wurtzite Al0.67Sc0.33N with 8.33% Y on the cation sublattice, film orientation (0001), +1% biaxial strain, Al28Sc16Y4N48 simulation cell, one quasi-random structure
functional: PBEsol
remark: the same calculation in r2SCAN+rVV10 missed its lab check
ε∞ perpendicular to c: 5.71
high-frequency relative permittivity ε∞ along c: 6.01